Calculated properties

copper ad-atom on a free-standing InSe sheet one layer thick / r2SCAN+rVV10+SOC (remark: the same atoms are lower as another defect; such values missed their lab check) / transition level above valence band (+1/0): 1.55 eV / transition level below conduction band (+1/0): 0.49 eV / transition level relative to the vacuum level (+1/0): -4.69 eV / transition level above valence band (0/-1): 1.74 eV / transition level below conduction band (0/-1): 0.30 eV / transition level relative to the vacuum level (0/-1): -4.50 eV
GaAl7N8 (Cm, no. 8), Ta at the Al position (TaAl), alloy with ordered site occupancy, 4b crystallographic site with 4 adjacent nitrogen atoms, 1.89 Å away on average / DD-RSH-CAM (remark: spin-orbit coupling matters here, and is left out; less sure for a partly filled d or f shell; a charge may not be stable) / transition level above valence band (0/-1): 5.79 eV / transition level below conduction band (0/-1): 0.20 eV / transition level above valence band (-1/-2): 5.97 eV / transition level below conduction band (-1/-2): 0.01 eV
ferroelectric orthorhombic HfO2, W at the Hf position (WHf), charge-state-specific ground-state geometry / HSE (remark: not checked against measurements) / transition level above valence band (+2/+1): 3.00 eV / pressure coefficient of the transition level's height above the valence band (+2/+1): -4 meV/GPa / pressure coefficient of the transition level's depth below the conduction band (+2/+1): 13 meV/GPa
rutile TiO2, H in an interstitial position (H(i)) / r2SCAN with HSE06 band edges + a polaron self-interaction correction (remark: the host's gap is unsure; not checked against measurements) / transition level above valence band (+1/0): 3.21 eV / transition level below conduction band (+1/0): 0.16 eV
cubic CaF2, Hf at the Ca position (HfCa) / HSE (remark: spin-orbit coupling matters here, and is left out; less sure for a partly filled d or f shell; the host's gap may be too narrow) / transition level above valence band (+2/+1): 6.99 eV / transition level below conduction band (+2/+1): 2.46 eV / transition level above valence band (-1/-2): 9.14 eV / transition level below conduction band (-1/-2): 0.31 eV
rhombohedral YOF, As in an interstitial position (As(i)) / G₀W₀@r2SCAN + r2SCAN relaxation energies (remark: a lower state may be missing; the host's gap may be too narrow; not converged with the cell's size; not checked against measurements) / transition level above valence band (+1/-1): 4.24 eV
4H-SiC, Cd at the Si position (CdSi), at a hexagonal (h) Si lattice site, total spin moment 2 μB in the 0 charge state and 1 μB in the -1 charge state / DD-r2SCAN / transition level above valence band (0/-1): 1.09 eV / transition level below conduction band (0/-1): 2.42 eV
interstitial O in amorphous In-Ga-Zn oxide (In:Ga:Zn = 4:1:1), at a site where it rests at charge 0 as a peroxide ion, with O bonded to In at 2.21 Å, In at 2.24 Å, and O bonded to In at 2.16 Å, In at 2.19 Å, In at 2.36 Å / HSE06 (relaxed in HSE06) (remark: a learned potential made the glass; not checked against measurements, and a related check on crystals missed; one site in one model) / transition level above valence band (0/-2): 1.58 eV
O_i defect in amorphous In-Ga-Zn oxide, cation ratio In:Ga:Zn = 1:3:6, at a site where it rests at charge 0 as a peroxide ion, with O bonded to Ga at 1.94 Å, Ga at 1.97 Å, Zn at 2.35 Å, and O bonded to Zn at 2.06 Å, Zn at 2.32 Å, Zn at 2.49 Å / HSE06 (relaxed in HSE06) (remark: a learned potential made the glass; not checked against measurements, and a related check on crystals missed; one site in one model) / transition level above valence band (0/-2): 0.94 eV
As-for-S substitution in a freestanding 2H-phase WS2 monolayer / HSE (remark: depends on the cell's size; such values missed their lab check) / transition level above valence band (+1/0): -0.22 eV / transition level below conduction band (+1/0): 2.59 eV / transition level relative to the vacuum level (+1/0): -6.34 eV
Fe on Mo's site in free-standing monolayer 2H-MoTe2 / rev-vdW-DF2 (remark: its spin or shape changed in this method; such values missed their lab check) / transition level above valence band (0/-1): 0.92 eV / transition level below conduction band (0/-1): 0.19 eV / transition level relative to the vacuum level (0/-1): -4.16 eV
AlN, Si at the N position (SiN), total magnetic moment 2 μB for q = +1 and 1 μB for q = 0 / HISS (remark: this method missed its lab check) / transition level above valence band (+1/0): 2.72 eV / transition level below conduction band (+1/0): 3.90 eV; vs experimental value: AlN (P63mc): defect level below the conduction band = 250 meV (for Si, donor), defect level below the conduction band = 250 meV, or 0.25 eV (for Si, donor, activation energy)